[RPBE//rev-vdW-DF2] the reaction Ir(CH2CHCHCH2)(Cp)* → Ir(CH2CHCCH2)(Cp)* + H* on Ir(211) precovered with 7.7 NH per nm², 1.82 nm² cell (remark: the barrier may be too high, as the path starts above the reactants' lowest state; the reactant is unbound in this method, so this means little): forward barrier Ea,fwd, referenced to the adsorbed reactant = 1.09 eV
[optB88-vdW//rev-vdW-DF2] reaction Ru(CH2CHCHCH2)(PhEt)* → Ru(CH2CHCHCH2)* + PhEt* on Ru(10-15) precovered with 5.9 CO per nm², 1.69 nm² cell, PhEt: ethylbenzene (remark: the same calculation in rev-vdW-DF2 missed its lab check on clean surfaces' barriers; an adsorbed state may be short-lived; the saddle is mainly another motion than the bond's breaking; the top lies below the separated reactants or products): forward barrier Ea,fwd, referenced to the adsorbed reactant = -0.11 eV
[RPBE//rev-vdW-DF2] step 1,5-COD* → cyclo[CCH₂CH₂CHCHCH₂CH₂CH]* + H* at Rh(100), cod: 1,5-cyclooctadiene: forward barrier Ea,fwd, referenced to the adsorbed reactant = 0.58 eV, transition-state energy relative to the gas-phase reactant = 0.28 eV
[r²SCAN+rVV10//rev-vdW-DF2] the reaction MoCl4* → MoCl3* + Cl* on Si-terminated tetragonal MoSi2(112) precovered with 16.9 Si per nm², 1.24 nm² cell (remark: the same calculation in rev-vdW-DF2 missed its lab check on clean surfaces' barriers; the surface itself rearranges; the layer rearranges into a lower form than its reference; the layer has a lower arrangement that the search missed; counts from the reactant's rearranged layer; the barrier may be too low, as DFT didn't follow the whole path): forward barrier Ea,fwd, referenced to the adsorbed reactant = 0.05 eV
[r²SCAN+rVV10//rev-vdW-DF2] SiH₄* dissociation into SiH₃* + H* on the Mo(321) surface at an acac coverage of 1.8 nm⁻², 1.67 nm² cell, acac: acetylacetonate (remark: the same calculation in rev-vdW-DF2 missed its lab check on clean surfaces' barriers; an adsorbed state may be short-lived; it may split as it lands; the layer has a lower arrangement that the search missed): forward barrier Ea,fwd, referenced to the adsorbed reactant = 0.06 eV
[RPBE//rev-vdW-DF2] Cl loss from SiHCl₃* to give SiHCl₂* and Cl* on the Si-terminated (111) facet of CoSi₂ already carrying 5.4 Co adatoms per nm², 1.12 nm² cell (remark: it may split as it lands; the program warned about an electronic state; DFT didn't follow the whole path; the reactant is unbound in this method, so this means little): forward barrier Ea,fwd, referenced to the adsorbed reactant = 0.24 eV